First-principles data

PBEsol gives BaIn2Ga2 (I4/mmm) (at 2 GPa) a density of states within about 0.2 eV of the Fermi level of 0.224 states/eV per atom.